Computed values

Formula & Space group & System & Functional & Lowest optical phonon at the zone centre (negative if imaginary) [cm⁻¹] \\
\hline
orthorhombic SrCu$_3$O$_4$ & Cmmm & - & GGA-PBEsol & 121.9 \\
Ca2LaPt2PdSn3 & Amm2 & - & PET-OMat-S (machine-learned potential) & 66.47 \\
trigonal Ti$_3$Ta$_2$AlC$_2$ & P3m1 & - & GGA-PBEsol & 52.21 \\
tetragonal ZrTaCoSi$_2$ & I$\bar{4}$m2 & - & SevenNet-l3i5 (machine-learned potential) & 94.32 \\
KWOsO6 & P312 & - & PET-OMat-S (machine-learned potential) & 84.70 \\
orthorhombic IrNiAg$_2$Al$_6$ & Amm2 & - & PET-OMat-S (machine-learned potential) & -79.20 \\
tetragonal NaLaZr$_2$O$_6$ & P4/mmm & - & MACE-MPA-0 (machine-learned potential) & -97.21 \\
hexagonal NbNi$_7$ & P$\bar{6}$m2 & - & SevenNet-l3i5 (machine-learned potential) & 105.0 \\
hexagonal Ba$_2$TlPCl$_2$ & P$\bar{6}$m2 & -2.25% strain along [1$\bar{1}$00], no Poisson relaxation & r²SCAN & 28.37 \\
Nb2TiGeC4 & P3m1 & - & GGA-PBEsol & 83.68 \\
rhombohedral Cd$_6$ZnS$_3$Te$_4$ & R3m & - & Stillinger-Weber (force field) & 25.81 \\
rhombohedral Nb$_3$IrNi$_3$Si$_5$ & R3m & - & MACE-MPA-0 (machine-learned potential) & 29.37 \\
Mn3NP & Cmcm & - & MACE-MPA-0 (machine-learned potential) & 51.26 \\
tetragonal Ti$_2$V$_2$SiGe & I4mm & - & PET-OMat-S (machine-learned potential) & 137.4 \\
tetragonal AgLi$_2$AsTe$_4$ & I$\bar{4}$2m & - & PET-MAD-S 1.6 (machine-learned potential) & 27.90 \\
tetragonal HfWN & P4/nmm & - & HSE & 111.8 \\